At the DFT (r2SCAN) level, the Al_Cu substitutional defect at the Σ5(310)[001] STGB in fcc Cu (40-site bicrystal, 3.6 Å wide at its narrowest, GBs every 12 Å, one Al atom per 0.20 nm² of GB, strained along the GB normal at 0 K with lateral lattice constants fixed, ε = 0 at the pristine bicrystal length, positive = tensile) shows a tensile stress at 0% strain of -0.7 GPa, a tensile stress at 3% strain of 4.4 GPa, a tensile stress at 6% strain of 9.0 GPa, a tensile stress at 9% strain of 12.9 GPa, a tensile stress at 12% strain of 15.1 GPa and a tensile stress at 15% strain of 16.9 GPa.
According to DFT (PBEsol), interstitial B at the Σ5 (210)[001] symmetric tilt grain boundary in CsCl-type NiAl (88-site bicrystal, 5.7 Å wide at its narrowest, GBs every 14 Å, one B atom per 0.37 nm² of GB, strained along the GB normal at 0 K with lateral lattice constants fixed, ε = 0 at the pristine bicrystal length, positive = tensile) has a tensile stress at 0% strain of -1.9 GPa, a tensile stress at 3% strain of 5.0 GPa, a tensile stress at 6% strain of 10.2 GPa, a tensile stress at 9% strain of 14.8 GPa, a tensile stress at 12% strain of 18.5 GPa and a tensile stress at 15% strain of 20.2 GPa.
At the DFT (PBEsol) level, the (101̄3)/[12̄10] STGB of close-packed hexagonal Ru (44-site bicrystal, 2.7 Å wide at its narrowest, GBs every 13 Å, 450 eV basis cutoff, strained along the GB normal at 0 K with lateral lattice constants fixed, ε = 0 at the pristine bicrystal length, positive = tensile) (remark: not fully relaxed) shows a tensile stress at 15% strain of 25.3 GPa.
According to RPBE, interstitial P at the Σ7 (321)[-111] symmetric tilt grain boundary in bcc W (60-site bicrystal, 5.5 Å wide at its narrowest, GBs every 13 Å, one P atom per 0.38 nm² of GB, strained along the GB normal at 0 K with lateral lattice constants fixed, ε = 0 at the pristine bicrystal length, positive = tensile) (remark: not fully relaxed) has a tensile stress at 18% strain of 17.9 GPa and a tensile stress at 21% strain of 16.6 GPa.
According to DFT (r2SCAN), Tl on Au sites at the Σ9 (221)[11̄0] STGB in fcc Au (76-site bicrystal, 5.8 Å wide at its narrowest, GBs every 13 Å, one Tl atom per 0.51 nm² of GB, strained along the GB normal at 0 K with lateral lattice constants fixed, ε = 0 at the pristine bicrystal length, positive = tensile) (remark: not fully relaxed; a rearranged structure's, as it has already given way in part) has a tensile stress at 18% strain of 4.5 GPa.
At the DFT (PBEsol) level, a perfect crystal of fcc Ir (pulled normal to (331) at 0 K with the lateral lattice held and no shear, in its smallest cell, which allows no slip, tension positive) shows a tensile stress at 18% strain of 50.1 GPa, a tensile stress at 18.75% strain of 49.9 GPa, a tensile stress at 19.5% strain of 49.8 GPa, a tensile stress at 21% strain of 49.4 GPa, a tensile stress at 24% strain of 48.4 GPa and a tensile stress at 27% strain of 47.5 GPa.